First-principles data

Formula & Space group & Case & Method & Remark & Result & measured \\
\hline
Hf16Ni31HgAl16 & I-43m & - & DFT-r2SCAN & - & volume 14.0 Å³/atom & - \\
SrGaSbO & Pnma & - & DFT-HSE06 & - & calculated least direct gap 1.77 eV; calculated band gap with spin-orbit coupling 1.63 eV & - \\
TbB3O6 & C2/c & - & r2SCAN (on a learned potential's structures, which DFT didn't relax again where its forces were small, with any size correction from that potential's own relaxations) & here with no correction for the supercell's size & migration barrier for interstitial H in all three directions 1.24 eV & - \\
SrSi(BO3)2 & R-3 & - & r2SCAN+rVV10 & - & volume 10.1 Å³/atom & - \\
Cu24Al7Sn & Fm-3m & - & DFT-PBEsol & - & volume 12.2 Å³/atom & - \\
beta-GeSe2 & P21/c & H_i defect & the study of a defect (r2SCAN+rVV10, against HSE06's band edges, with one trapped carrier's self-interaction removed) & - & defect's formation energy in mid-gap, under the growth that favours it 1.45 eV & - \\
GaAl4Se4S4 & F-43m & - & r2SCAN+rVV10 & - & volume 20.6 Å³/atom & - \\
TiIr15 & Im-3m & no spin & DFT-r2SCAN & - & calculated band gap 0.00 eV & - \\
Li7Hf14N18 & C2/m & - & DFT-r2SCAN & - & density 11.00 g/cm³; energy above competing phases 24 meV/atom; cohesive energy 6.45 eV/atom; states at Fermi level 0.14 per eV per atom & - \\
BaAl2As2 & P21/c & - & r2SCAN+rVV10 & - & density 4.39 g/cm³; energy above competing phases 13 meV/atom; cohesive energy 4.03 eV/atom & - \\
Cs2Cu3Au3S4 & P-3m1 & - & r2SCAN+rVV10 & - & bulk modulus 17 GPa & - \\
TlV4S8 & R3m & - & DFT-r2SCAN & the magnetic order is undecided & magnetic moment 0.00 μB/atom & - \\
CuHg3 & P63/mcm & - & r2SCAN+D3 & - & bulk modulus 46 GPa & - \\
(0001) 1T-PdTe2 surface & - & slab: large & RPBE & - & adsorption energy of O by RPBE 1.91 eV; adsorption energy of OH by RPBE 1.02 eV; adsorption energy of O less that of OH by RPBE 0.89 eV & - \\
Co17Ni12 & I-43m & - & DFT-r2SCAN & - & density 9.02 g/cm³; energy above competing phases 100 meV/atom; cohesive energy 4.59 eV/atom; states at Fermi level 0.85 per eV per atom & - \\
Co3Au3HgSn4 & C2/m & - & DFT-r2SCAN & the magnetic order is undecided & largest atomic moment 0.62 μB; magnetisation 0.00 T; size of the spin polarisation at Fermi level 0.00 %; lead of parallel spins over the best other order -3 meV per magnetic atom & - \\
CdBe2S3 & Cmc21 & Li_Be defect & r2SCAN, against HSE06's band edges & - & defect's donor level, below the conduction-band bottom 3.84 eV; defect's acceptor level, above the valence-band top 0.57 eV; defect's deepest level, from the nearer band edge 0.57 eV; peak energy of the acceptor's emission 3.11 eV; defect's classical barrier to capture 4.52 eV & - \\
RbWF6 & R-3 & - & DFT-r2SCAN & - & formation energy -2.96 eV/atom & RbWF6 (phase not stated): formation enthalpy -2236 kJ/mol (single crystal) \\
SrY3Ge4 & Pmmn & - & DFT-r2SCAN & - & bulk modulus 64 GPa & - \\
Sc6PtCu26Al3 & P-4m2 & - & DFT-r2SCAN & - & formation energy -0.28 eV/atom & - \\
(110) Cr2VBO6 surface & P21/c & - & DFT-r2SCAN & - & surface energy 1.77 J/m2 & - \\
Ag8Cd3InCmSn3Te12S4 & Pm & - & r2SCAN+rVV10 & - & shear modulus 12 GPa; Young's modulus 33 GPa & - \\
Li3Ni2 & R-3m & (0001) surface & DFT-PBEsol & - & surface energy 0.66 J/m2 & - \\
La2ZrBe4 & R-3m & - & r2SCAN+rVV10 & - & shear modulus 43 GPa; Young's modulus 103 GPa & - \\
Ti2Nb3O7(PO4)3 & P2/c & - & DFT-HSE06 & - & calculated band gap 3.91 eV & - \\
Na2Mg4GaAlTe8 & P1 & - & r2SCAN+rVV10 & - & bulk modulus 34 GPa & - \\
(0001) Ti2AgC surface & P-3m1 & - & DFT-r2SCAN & - & adsorption energy of whole H2O in r2SCAN -0.28 eV & - \\
InMoAs22Te12Se24 & Pm & - & r2SCAN+rVV10 & - & density 5.61 g/cm³; energy above competing phases 22 meV/atom; cohesive energy 2.97 eV/atom; states at Fermi level 0.00 per eV per atom & - \\
(100) LiCu3TiS4 surface & P-43m & - & DFT-r2SCAN & - & surface energy 0.62 J/m2 & - \\
ordered Mg0.125Zn0.875O & P3m1 & - & DFT-r2SCAN & - & bulk modulus 147 GPa & - \\
(20-3) Li2TlMgSbSe4 surface & Cm & - & r2SCAN+rVV10 & - & surface energy 0.43 J/m2 & - \\
Sc11ThN12 & P4/mmm & - & DFT-r2SCAN & - & volume 12.1 Å³/atom & - \\